Simulation summary

Q: What does DD-r²SCANH with spin-orbit coupling give for Cs3RbAl4Cl16 [Pm]?
A: The excess of the least direct gap over the band gap by DD-r2SCANH is 0.00 eV.